* the gas-phase reaction Mo(PF3)3 → Mo(PF3)2 + PF3: a collision-limit estimate on CCSD(T)//PBE0-D3(BJ) (remark: not checked against measurements; a ground state's spin is unsure) log10 of an upper bound on the high-pressure rate constant in s⁻¹ at 200 °C -8.4, log10 of an upper bound on the high-pressure rate constant in s⁻¹ at 300 °C -3.3, log10 of an upper bound on the high-pressure rate constant in s⁻¹ at 400 °C 0.3
* HN(CH3)2 on the Si-terminated (110) surface of Mo3Si: optB88-vdW//rev-vdW-DF2 (remark: the same calculation in rev-vdW-DF2 missed its lab check on binding energies) adsorption Gibbs free energy ΔG_ads(T, p) at T = 200 °C and p = 10 Pa, harmonic approximation 0.08 eV, adsorption Gibbs free energy ΔG_ads(T, p) at T = 300 °C and p = 10 Pa, harmonic approximation 0.34 eV, adsorption Gibbs free energy ΔG_ads(T, p) at T = 400 °C and p = 10 Pa, harmonic approximation 0.60 eV
* amorphous In-Zn oxide (In:Zn = 1:1), O atom (bonded to 4 Zn; 1.81 Å from the defect) at an O vacancy holding two H (charge +2; as one H on metal and a hydroxyl; the missing O was bonded to 3 In and 1 Zn; nearest metals Zn at 1.9 Å, In at 2.2 Å, In at 2.2 Å, In at 2.7 Å and Zn at 3.3 Å): HSE06 on r2SCAN geometries (remark: such values missed their lab check; a learned potential made the glass; the structure isn't a minimum in HSE06) ¹⁷O C_Q 2.18 MHz
* P_Ni substitution at the Σ3 (111)[1-10] STGB in CsCl-type NiAl, 7.04 at/nm² of solute: LAK + Landauer transport (remark: the same calculation in r2SCAN missed its lab check on pure metals' clean boundaries; the solute changed the boundary's structure; may not be converged) added area-specific resistance vs. the undoped boundary 0.359 fΩ m², specific resistance 1.08 fΩ m², R̄ 53.7 %, area-normalized Landauer conductance 0.4983 ×10¹⁵ S/m²
* aqueous cleavage of the Si-N bond of Si(NH2)3-NHSiH3 (a cluster model of silicon nitride) by acetic acid, 3 extra explicit H2O, [etchant] = 1 M, associative pathway: LC-ωPBE-D3(BJ)/SMD//B3LYP-D4 (remark: this method missed its lab check) relative Gibbs energy of the pre-reactive complex (25 °C, separated reactants as zero) 3.6 kJ mol⁻¹, G_rel of the Si–O bond-forming, H-transfer transition state TS1 (25 °C, zero at separated reactants) 33.1 kJ mol⁻¹, relative free energy ΔG of the adduct IM1 at 25 °C (separated reactants taken as zero) -10.6 kJ mol⁻¹, ΔG‡ of TS2 (2 H transfers) measured from the separated reactants at 25 °C 9.7 kJ mol⁻¹, ΔG(IM2) relative to isolated reactants (adduct, T = 25 °C) -48.3 kJ mol⁻¹, relative Gibbs energy of the third transition state (Si-O bond formation, 25 °C, separated reactants = 0) 1.5 kJ mol⁻¹
* model native oxide of Mo: a-MoO3, 4.1 OH nm⁻², reaction O-[C3H9Si]* + MoO2Cl2 → O-MoOCl2(O[C3H9Si])* at a full inhibitor layer of (dimethylamino)trimethylsilane (bound by SiMe3(NMe2) + H* → SiC3H9* + C2H7N; 2.7 per nm²), less one molecule per cell,, supercell area 1.46 nm², p_gas = 10 Pa: transition-state theory on ωB97M-V//r2SCAN+rVV10 (remark: not checked against measurements; from a constrained structure, not a true saddle; one patch of a glass that a learned potential made; the product can fall back, so it assumes a further step that takes 1 s; with estimated vibrations) log10(r_net / s⁻¹) per site at 250 °C, competing reactions neglected -15.7, log10(r_net / s⁻¹) per site at 400 °C, competing reactions neglected -14.6, log10(r_net / s⁻¹) per site at 550 °C, competing reactions neglected -14.5
* pair of neutral As and In atoms in vacuum, zero of energy at infinitely separated atoms, lowest electronic state obtained: scalar-relativistic Hartree-Fock (remark: not checked against measurements) pair potential V(r) at r = 1.3 Å 48.06 eV, pair potential V(r) at r = 1.4 Å 31.96 eV, pair potential V(r) at r = 1.5 Å 21.47 eV, pair potential V(r) at r = 1.6 Å 14.49 eV, pair potential V(r) at r = 1.8 Å 6.630 eV, pair potential V(r) at r = 2 Å 2.492 eV
* NH2/NH-terminated amorphous Si3N4 (4.3 NH2/nm², 4.3 NH/nm²), reaction [C2H3O2]* + Hf(NEtMe)4 → NEtMe* + [C2H3O2]Hf(NEtMe)3 (Hf(NEtMe)4 = tetrakis(ethylmethylamido)hafnium) at a full inhibitor layer of acetic acid (bound by AcOH + NH2* → C2H3O2* + NH3; 4.3 per nm²), less one molecule per cell,, supercell area of 1.16 nm²: ωB97M-V//r2SCAN+rVV10 (remark: not checked against measurements; its edge-sharing tetrahedra may be unusually reactive; one patch of a glass that a learned potential made; the slab has a lower form) ΔE_rxn (separated reactants → adsorbed products) -1.81 eV, overall reaction energy, separated reactants to separated products -0.77 eV